Calculated properties

## TiNbGaAl [Pmmm], -1% biaxial strain in the (100) plane
PBEsol results
wavenumber of the lowest-lying optical phonon at the Brillouin zone centre (negative if imaginary): 166.4 cm^-1

## Ga2AlB2Sb5 [R3m]
r2SCAN results
wavenumber of the lowest-lying optical phonon at the Brillouin zone centre (negative if imaginary): 37.79 cm^-1